Simulation summary

When the (001) surface of CoPSe (Pbca) (11.1 Å film) is calculated with WC, the electron affinity is 4.49 eV.
We ran r²SCAN+D3(BJ)+SOC on the Cl1 H2 Lu1 O2(0 1 0) surface (P21/m, No. 11) (film thickness 6.9 Å) and found that its electron affinity is 2.38 eV.